DFT results

Compound	Space group	Functional	Result
Cu4NiPd3	P4/mmm, tetragonal	r²SCAN	resistivity times mean free path along worst axis 13.3 ×10⁻¹⁶ Ω m²; spin polarisation of current 33 %
PuB2	P6/mmm	r²SCAN	resistivity times mean free path along worst axis 13.9 ×10⁻¹⁶ Ω m²